Computed values

[LAK] F_O substitutional defect in the TiN(001)/m-HfO₂(010)/TiN(001) heterostructure with 3.7 O/nm² in excess, interface #1, 4.7 Å from the electrode's outermost atomic layer, in the monoclinic phase of HfO₂, CN = 3 (Hf), 9.4×10¹³/cm² (remark: one site in one model; the charge is unsure): equilibrium defect charge state at the electrode's Fermi level = 1 e
[r²SCAN] C_O substitutional defect in the Mo(110)/m-HfO₂(010)/Mo(110) heterostructure, interface #1, 9.8 Å from the electrode's outermost atomic layer, in the monoclinic phase of HfO₂, CN = 3 (Hf), 9.4×10¹³/cm² (remark: one site in one model): equilibrium defect charge state at the electrode's Fermi level = -2 e, Bader charge transfer from defect to electrode, in electrons gained by the electrode = -0.49, net Bader charge of the C atom = -1.80 e, shortest interatomic distance from the C atom to a bonded neighbor, Hf = 2.010 Å
[LAK] Ti substituting for Al in a stack of amorphous Al₂O₃ sandwiched between TiN(001) electrodes, with 5.2 nm⁻² of excess O, in a-Al₂O₃, 9.4 Å from the outermost atomic plane of the electrode at interface 1, coordinated by 4 O, 8.6×10¹³ cm⁻² (remark: one site in one model): equilibrium defect charge state at the electrode's Fermi level = 1 e, Bader charge transfer from defect to electrode, in electrons gained by the electrode = 0.38, net Bader charge of the Ti atom = 2.35 e